DD-PBE0 on HSE06 geometries run on 3C-SiC, V_Si-O_C, 3C polytype, charge +1, spin 3/2, about C3v symmetry, nucleus: Si with 4 C at 1.85 to 1.89 Å, 1.85 Å from the atom with the most spin, mean of 3 alike (remark: a state with opposed spins is lower; not HSE06's ground state; the isotropic part lacks core polarization) finished: isotropic hyperfine constant a(²⁹Si) = 10.3 MHz, ²⁹Si anisotropic hyperfine parameter b (with A∥ = a + 2b) = 0.11 MHz
PBEsol on HSE06 geometries run on beta-Si₃N₄ (space group P6₃/m), Feᵢ defect, charge +1, spin 3/2, about S6 symmetry, nucleus: Si with 4 N at 1.72 to 1.75 Å, 2.8 Å from the atom with the most spin, mean of 6 alike (remark: the isotropic part lacks core polarization) finished: isotropic hyperfine constant a(²⁹Si) = 0.11 MHz, ²⁹Si anisotropic hyperfine parameter b (with A∥ = a + 2b) = -0.51 MHz
DD-PBE0 on HSE06 geometries run on Si-I, Fᵢ-Sn_Si, charge 0, spin 1/2, about Cs symmetry, nucleus: Si with 4 Si at 2.36 Å, 4.45 Å from the atom with the most spin, mean of 3 alike (remark: this charge is never the stable one; probably depends on the cell's size; the isotropic part lacks core polarization) finished: isotropic hyperfine constant a(²⁹Si) = -31.5 MHz, ²⁹Si anisotropic hyperfine parameter b (with A∥ = a + 2b) = 0.22 MHz
r2SCAN on HSE06 geometries run on alpha-quartz SiO₂, N_O-N_O, charge -1, spin 1/2, about C1 symmetry, nucleus: Si with 3 O at 1.63 Å and 1 N at 1.67 Å, 1.67 Å from the atom with the most spin (remark: HSE06, which gave the structure, may spread the hole too far; the isotropic part lacks core polarization) finished: isotropic hyperfine constant a(²⁹Si) = 27.7 MHz, ²⁹Si anisotropic hyperfine parameter b (with A∥ = a + 2b) = -1.61 MHz
r2SCAN on HSE06 geometries run on zinc-blende Si₀.₅Ge₀.₅ (space group F4̄3m), V_Si-P_Ge, an ordered alloy, charge 0, spin 1/2, about Cs symmetry, nucleus: Si with 4 Ge at 2.40 to 2.41 Å, 6.1 Å from the atom with the most spin, mean of 2 alike (remark: the isotropic part lacks core polarization) finished: isotropic hyperfine constant a(²⁹Si) = -14.1 MHz, ²⁹Si anisotropic hyperfine parameter b (with A∥ = a + 2b) = -2.47 MHz
DD-PBE0 on HSE06 geometries run on sinoite (Si₂N₂O), V_N-Al_Si, charge -1, spin 1/2, about C1 symmetry, nucleus: Si with 1 O at 1.63 Å and 3 N at 1.70 to 1.72 Å, 5.81 Å from the atom with the most spin (remark: the isotropic part lacks core polarization) finished: isotropic hyperfine constant a(²⁹Si) = -24.8 MHz, ²⁹Si anisotropic hyperfine parameter b (with A∥ = a + 2b) = -2.07 MHz
PBEsol on HSE06 geometries run on wurtzite AlN (space group P6₃mc), Si_N defect, charge +2, spin 3/2, about C3v symmetry, nucleus: Si with 4 Al at 2.39 to 2.42 Å, part of the defect and with the most spin (remark: the isotropic part lacks core polarization) finished: isotropic hyperfine constant a(²⁹Si) = -59.1 MHz, ²⁹Si anisotropic hyperfine parameter b (with A∥ = a + 2b) = 0.87 MHz
DD-PBE0 on HSE06 geometries run on ZrSiO4 (space group I41/amd), vacancy of Zr, charge +1, spin 1/2, about C1 symmetry, nucleus: Si with 4 O at 1.62 to 1.63 Å, 3.47 Å from the atom with the most spin (remark: the state is in doubt; the isotropic part lacks core polarization) finished: isotropic hyperfine constant a(²⁹Si) = 0.90 MHz, ²⁹Si anisotropic hyperfine parameter b (with A∥ = a + 2b) = -0.38 MHz